Calculations on a vacancy on the O sublattice (V_{O}) in monoclinic hafnia (on the O site with 4 Hf neighbours at a mean 2.20 Å, net spin 1 μB at charge +1 and 0 μB at charge 0, in a metastable form at charge +1) with r²SCAN (remark: the host also self-traps holes; such barriers missed their lab check, and real ones can be far lower) yield a classical h⁺ capture barrier (CCD curve crossing, q_initial = 0) of 1.15 eV and a Marcus hole-capture barrier, q = 0 of 1.07 eV.